First-principles data

| formula | symmetry | functional | density of states at the Fermi energy [per eV per atom] |
|---|---|---|---|
| NdCo3Ga2 | #191 | r2SCAN | 0.62 |